Within r2SCAN, Ca2V2O7 (space group P41212) is found to have a mean atomic volume of 14 Å^3/atom.
tetragonal SnGa2 (space group I41/amd, No. 141) was studied in r2SCAN, where its mean atomic volume equals 22 Å^3/atom.
tetragonal CdMg2Li6Si3Te12 (space group I-4, No. 82) was studied in r2SCAN, where its density ρ equals 4.06 g/cm³, its decomposition energy (negative if stable) equals 2 meV atom⁻¹ and its cohesive energy of the solid equals 3.02 eV/atom.
Within r2SCAN, Ni2In-type CaF2 (space group P63/mmc) is found to have a net magnetic moment μ of 0.0 μB per atom.
Within r²SCAN+U, a (0 1 1) slab of orthorhombic MnLu2BaO5 (space group Pnma, No. 62) is found to have an IP of 2.9 eV.
monoclinic OsAc3 (space group C2/m, No. 12) was studied in r2SCAN, where its density ρ equals 8.68 g/cm³, its decomposition energy (negative if stable) equals -5 meV atom⁻¹, its cohesive energy of the solid equals 4.75 eV/atom and its DOS(EF) equals 0.97 per eV per atom.
Within r²SCAN+rVV10, trigonal ZrNiS2 (space group P3m1, No. 156) is found to have an E_form of -1.4 eV/atom.
Within HSE06+D3, rhombohedral BiAl5Sb4 (space group R3m, No. 160) is found to have a mean atomic volume of 29 Å^3/atom.
Within OFR2, cubic GaMnFe2 (space group Fm-3m, No. 225) is found to have a density ρ of 8.86 g/cm³ and a DOS(EF) of 0.30 per eV per atom.
Within r2SCAN, monoclinic Nb4C3O2 (space group C2/m, No. 12) is found to have a computed bandgap of 0.0 eV.
Within r²SCAN+rVV10, wurtzite indium nitride (temperature: 300, grain: 20) is found to have a proportion of heat-carrying phonon scattering due to four-phonon interactions in an r2SCAN BTE calculation at 300 K of 10.0 % and a phonon mean free path at 50% cumulative lattice thermal conductivity at 300 K (BTE, r2SCAN) of 273.3 nm.
A (1 2 1) slab of orthorhombic Au4Tl2S3 (space group Pmmn, No. 59) was studied in r2SCAN, where its surface energy γ equals 0.3 J m⁻².
ZnBe4Te5 (space group I-4) was studied in HSE06, where its E_form equals -0.5 eV/atom.
monoclinic Ta2YO5N (space group Pc, No. 7) was studied in HSE06, on the structure from HSEsol, where its ion-clamped dielectric constant from the HSE06 hybrid functional equals 4.98.
Within HSE06, on the structure from r²SCAN+U, of the electrons alone, at long wavelengths, LaGdCuTiO6 (space group P21) is found to have an optical index n of 2.225 and a n_max − n_min of 0.066.
Within r²SCAN+rVV10, orthorhombic ordered CdSe0.25S0.75 (space group Pmn21, No. 31) is found to have a mean atomic volume of 26 Å^3/atom.